Computed values

rev-vdW-DF2 gives CuGa3As2Se2 [P-4m2] a theoretical energy band gap of 0.00 eV. rVV10 predicts that GeH3Cl [Cmc21] (+2% biaxial strain in the (001) plane, other dimensions held) has an electron band mass of 0.52 m0. DFT (r2SCAN) gives K2NiF4-type Ca2GeO4 [I4/mmm, No. 139] a hole effective mass (harmonic mean over directions) of 1.284 m0. WC predicts that Zr3Mn2Pd [P4/mmm, No. 123] has a theoretical energy band gap of 0.00 eV. mTASK gives AsFBr2 [Cm, No. 8] an electron band mass of 1.50 m0. PET-OMat-S (machine-learned potential) gives CoCu2Al4 [Cmmm, No. 65] a mean atomic volume of 13.9 Å³/atom. SevenNet-l3i5 (machine-learned potential) predicts that BaZrAs2 [P63/mmc, No. 194] has a modulus of rigidity (Hill average) of 28.96 GPa, a VRH Young's modulus of 75.91 GPa, a second-order elastic constant C11 of 94.51 GPa, a second-order elastic constant C12 of 43.69 GPa, a second-order elastic constant C13 of 55.43 GPa and a second-order elastic constant C33 of 109.0 GPa. DFT-LDA predicts that L12 VPd3 (+3% strain applied along the [001] axis) (remark: doubtful) has an average Fermi velocity of 2.004 10⁵ m/s. DFT (PBEsol) predicts that NiCuPt [Imma, No. 74] (at 4.5 GPa) has a mean atomic volume of 11.9 Å³/atom. B3PW91 predicts that TlLaIn2Cl6 [R3, No. 146] has a mean atomic volume of 37.7 Å³/atom. DFT (r2SCAN) gives PVO4 [Cmcm, No. 63] an E_f of -2.01 eV atom⁻¹. HSE06+D3 gives Bi2Ga2Te3S3 [Pm, No. 6] a mean atomic volume of 26.9 Å³/atom.